DFT results

formula	space group	case	theory	remark	electron band mass [mₑ]
trigonal Pt2SnS6	No. 164	-	r2SCAN+rVV10	-	0.57
tetragonal Ge2AlTaO6	No. 123	-	PBEsol	-	0.24
rhombohedral Sn3SSe5	No. 146	biaxially strained by -1.5% in the (0001) plane	PBE+D3	-	0.33
tetragonal PtSr2TeO6	No. 87	-	PW91+U	doubtful: the gap is so narrow that the bands may be inverted	0.25